Simulation summary

With DFT (r2SCAN), we obtain for Ir2MnGa (space group Fm-3m) a reflectivity (450 nm) of 50 %, a reflectivity (550 nm) of 47 %, a reflectivity (633 nm) of 49 % and a reflectivity (650 nm) of 49 %. With DFT (r2SCAN), we obtain for HoRuB2 (space group Pnma, No. 62) a ρλ product along the least favorable axis of 23.3 ×10⁻¹⁶ Ω m². Calculations on Sr4V2O4(Se2O5)(SeO3)4 (space group Fdd2) with r²SCAN shifted to the HSE06 gap yield an index of refraction for a-polarized light (589 nm) of 1.94, an index of refraction for b-polarized light (589 nm) of 1.92 and an index of refraction along c at a wavelength of 589 nm of 1.92. With DFT (r2SCAN), we obtain for Ni7AlGe2 (space group I4/mmm) a mean atomic volume of 12.2 Å³/atom. With r²SCAN+U, we obtain for Li3MnAl2O6 (space group P-1) a conduction-band density-of-states effective mass of 5.0 m_0, a conduction band effective density of states Nc at 300 K of 2.8e+20 cm^-3, a gap to the next-higher conduction band in the same spin channel of 0.02 eV, a separation between Ec↑ and Ec↓ of 1.97 eV, an effective hole mass of 7.1 m_0 and a DOS effective mass m*_DOS (holes) of 6.6 m_0. Calculations on Cr2Al (space group P-3m1, No. 164) with DFT (r2SCAN) yield a mean atomic volume of 13.5 Å³/atom. With DFT (r2SCAN), we obtain for Mn3GaC2 (space group P63/mmc) an ε″ (interband, 0.5 eV) of 56, an ε″ (interband, 0.75 eV) of 28, an ε″ (interband, 1 eV) of 23, an ε″ (interband, 1.25 eV) of 23, an ε″ (interband, 1.5 eV) of 23 and an ε″ (interband, 2 eV) of 25. With r²SCAN+rVV10, we obtain for C12H11N3O7 (space group P-1) an energy separation ΔE to the next valence band of 0.05 eV. Calculations on Sc6NS5 (space group C2/m, No. 12) with DFT (r2SCAN) yield a σ_abs/V for a small spherical nanoparticle in water at λ = 400–700 nm of 36 μm²/μm³ and a σ_abs/V for a small spherical nanoparticle in water at λ = 700–1350 nm of 9.7 μm²/μm³. With DFT (r2SCAN), we obtain for Pd3Au2Al2 (space group C2/m, No. 12) a mean interband ε″ (800–2500 nm) of 29. Calculations on La6NiIr2 (space group P2_1/c, No. 14) with DFT (r2SCAN) yield a closest La–Ni contact distance of 2.69 angstrom and a closest La–Ir contact distance of 2.84 angstrom. With r²SCAN+rVV10 shifted to the HSE06 gap, we obtain for C26H24Br2CoN4O8 (space group P-1) a refractive index at 30° from [001] at a wavelength of 589 nm of 1.65, a RI at 589 nm (vibration direction 39° from b) of 1.71 and a refractive index at 589 nm in a direction 30° from the a axis of 1.91. With DFT (r2SCAN), we obtain for SrNi5Ge2 (space group Immm, No. 71) a mean Bader atomic volume of strontium of 16.6 Å3, a mean Bader atomic volume of nickel of 13.8 Å3 and a mean Bader atomic volume of germanium of 15.5 Å3. With DFT (r2SCAN), we obtain for Cu4AuAl (space group C2/m) a mean Bader atomic volume of copper of 12.7 Å3, a mean Bader atomic volume of gold of 19.8 Å3 and a mean Bader atomic volume of aluminum of 7.3 Å3. With r²SCAN shifted to the HSE06 gap, we obtain for Mg3CrTa3N8 (space group R-3m, No. 166) a n(E ⊥ c) at 589 nm of 3.50 and an index of refraction along c at a wavelength of 589 nm of 2.78. With DFT (r2SCAN), we obtain for CuSO4·3H2O (space group Cc, No. 9) a distance to the convex hull of 0.0 meV/atom, a crystal binding energy relative to isolated atoms of 3.85 eV atom⁻¹ and a volumetric mass density of 2.69 g/cm3. In experiments on it, the density is 2.66 g/cm³ (monoclinic). With DFT (r2SCAN), we obtain for MgSiO3 post-perovskite (space group Cmcm) a Mg-site Vzz of 0.99 ×10²¹ V/m², an EFG asymmetry (Mg) of 0.47, a size of the Mg NMR quadrupolar coupling CQ of 4.78 MHz, a highest Mg NQR frequency of 1.38 MHz, a Si-site Vzz of 0.80 ×10²¹ V/m² and an EFG asymmetry (Si) of 0.09. With DFT (r2SCAN), we obtain for Tb5Ni2In4 (space group Pbam) an E_f of -0.62 eV atom⁻¹. With r²SCAN+rVV10, we obtain for CsAt2 (space group I4/mmm, No. 139) an energy separation ΔE to the next valence band of 0.04 eV. With DFT (r2SCAN), we obtain for BiRuS (space group P2_1/c, No. 14) a mean Bader atomic volume of bismuth of 24.0 Å3, a mean Bader atomic volume of ruthenium of 16.2 Å3 and a mean Bader atomic volume of sulfur of 18.9 Å3. Calculations on HfCu9In2 (space group R-3m, No. 166) with DFT (r2SCAN) yield an E_f of -0.06 eV atom⁻¹. With DFT (r2SCAN), we obtain for ZrV(PO4)3 (space group R3c, No. 161) a volumetric mass density of 3.00 g/cm3. With DFT (r2SCAN), we obtain for Ca2GaN (space group Cmcm, No. 63) an unscreened Drude plasma energy of 2.65 eV, an unscreened plasma energy (minimum over polarisation directions) of 1.06 eV, an energy of the lowest plasmon mode of 11.23 eV, a threshold photon energy ħω_ib for interband absorption of 0.35 eV, a fraction of incident sunlight absorbed by an opaque specimen of 54 % and a T_lum (film thickness 10 nm) of 44 %. With DFT (r2SCAN), we obtain for LaCuAuSi2 (space group I-4m2) a reflectivity (450 nm) of 50 %, a reflectivity (550 nm) of 47 %, a reflectivity (633 nm) of 46 % and a reflectivity (650 nm) of 47 %. Calculations on CaRh3Ge7 (space group R-3c) with DFT (r2SCAN) yield a closest Rh–Ge contact distance of 2.51 angstrom and a closest Ca–Rh contact distance of 3.19 angstrom. With DFT (r2SCAN), we obtain for CaMg5Zn2 (space group Immm) a real permittivity ε′ at 633 nm of -19 and an absorptive part ε2 of the complex permittivity for 633 nm light of 19. With DFT (r2SCAN), we obtain for Hf2SnSb3 (space group P-4m2, No. 115) a plasma frequency of 3.63 eV, a Fermi-surface rms average of vF of 6.30 ×10⁵ m/s, a ρ·λ of 25.0 ×10⁻¹⁶ Ω m², a smallest intraband plasma frequency of 2.19 eV, a largest principal plasma frequency of 4.17 eV and a resistivity–mean free path product along the best axis of 19.8 ×10⁻¹⁶ Ω m². With DFT (r2SCAN), we obtain for Fe2Al (space group I4/mmm, No. 139) a μ0M of 1.54 T and a spin polarisation P(EF) of -20 %. With r²SCAN+SOC, we obtain for RbCoCr2O8 (space group P-1, No. 2) a hole-band spin splitting of 0.00 meV, a linear spin-splitting coefficient for holes of 0.00 eV Å, a conduction-band spin splitting of 0.00 meV and a conduction-band spin-splitting constant α of 0.00 eV Å. Calculations on RbSrScCl6 (space group P-31c) with r²SCAN+rVV10 yield an average partial charge on rubidium by Bader partitioning of 0.88 e, an average partial charge on strontium by Bader partitioning of 1.63 e, an average partial charge on scandium by Bader partitioning of 2.03 e and an average partial charge on chlorine by Bader partitioning of -0.76 e. Calculations on Sc5MgP6 (space group C2/m, No. 12) with DFT (r2SCAN) yield a ρλ product along the least favorable axis of 33.2 ×10⁻¹⁶ Ω m². Calculations on Hf4W2Al3C3 (space group C2/c, No. 15) with DFT (r2SCAN) yield an E_f of -0.60 eV atom⁻¹.